DFT results

HfO2(001) (monoclinic, aminated, 3.8 bridging NH2 + 3.8 bridging OH per nm²), surface Hf atom (bonded to 5 O and N, and to F of the adsorbate; 1.2 Å below the adsorbate-free surface's top heavy atom) beside reacted HF (split into F (on Hf) and H (on N)), coverage 0.95 per nm² by HSE06 ΔSCF on r²SCAN+rVV10 geometries (remark: its lab check passed, but had no case like this; the surface is metastable, as it has a lower form; its calibration, in a metal, may not carry over; other products may be lower; less sure for a transition metal in a compound) => Hf 4f7/2 binding energy (referenced to the vacuum level of the adsorbate-free surface, calibrated to one measured line) 20.85 eV